First-principles data

We ran r2SCAN + T-matrix and Boltzmann transport on Au on Zn's site in ZnInGaO4 [R3m] (ordered model, charge +1, no free-carrier scattering, 1e20 defects/cm³, 300 K, relaxation-time approximation) (remark: this method missed its lab check on dopants that give free carriers; the defect's scattering is probably a little low; the real, disordered material conducts heat much less well) and found that its cutoff phonon mean free path for 50% accumulation of κ_lat is 220 nm.